Computed values

hexagonal TaMo2 (P6_3/mmc) / DFT (r2SCAN) / density of states within about 0.4 eV of the Fermi level 0.899 states/eV per atom
monoclinic C14H24Si2 (C2/m), at 1.5 GPa / r2SCAN+rVV10 (remark: doubtful) / electron effective mass 1.85 electron masses